Task: estimate the r2SCAN molecular dynamics result for the N primary knock-on atom (PKA) in GaN in P63mc (wurtzite structure, bonded to 4 Ga, 192-atom cell at 0 K, kicked along [0.11 0.08 -0.19 -1], 10° from pointing at a bonded neighbour, on a line that passes 0.3 Å from the Ga atom 1.9 Å ahead) (remark: not checked against measurements; from the kinematics of one head-on collision with a free atom).
Answer: kinematic threshold energy Eth of incident Xe ions for any lasting lattice damage 89.3 eV and minimum electron kinetic energy to reach the recoil threshold for any residual lattice damage 170 keV

Q: What does r2SCAN molecular dynamics give for the W primary knock-on atom (PKA) in WS2 (2H polytype, bonded to 6 S, 150-atom cell at 0 K, at r2SCAN+rVV10's lattice, kicked along [-0.32 1 -0.68 -0.47], 16° from pointing at a bonded neighbour, on a line that passes 0.7 Å from the S atom 2.3 Å ahead) (remark: not checked against measurements; from the kinematics of one head-on collision with a free atom)?
A: The kinematic threshold energy Eth of incident Xe ions for any lasting lattice damage is 18.5 eV and the minimum electron kinetic energy to reach the recoil threshold for any residual lattice damage is 832 keV.

Task: estimate the r2SCAN molecular dynamics result for the Te primary knock-on atom (PKA) in Sb2Te3 (tetradymite structure, bonded to 6 Sb, 140-atom cell at 0 K, at r2SCAN+rVV10's lattice, kicked along [0.61 -1 0.39 -0.08], 37° from pointing at a bonded neighbour, on a line that passes 1.6 Å from the Te atom 4.0 Å ahead) (remark: not checked against measurements; from the kinematics of one head-on collision with a free atom).
Answer: kinematic threshold energy Eth of incident Xe ions for any lasting lattice damage 19.7 eV and minimum electron kinetic energy to reach the recoil threshold for any residual lattice damage 686 keV

Task: estimate the r2SCAN molecular dynamics result for a recoiling Sb atom in GaSb in F-43m (bonded to 4 Ga, 144-atom cell at 0 K, kicked about 3° off [110], 33° from pointing at a bonded neighbour, on a line that passes 0.2 Å from the Sb atom 4.3 Å ahead) (remark: not checked against measurements; from the kinematics of one head-on collision with a free atom).
Answer: kinematic threshold energy Eth of incident Xe ions for any lasting lattice damage 15.0 eV and minimum electron kinetic energy to reach the recoil threshold for any residual lattice damage 543 keV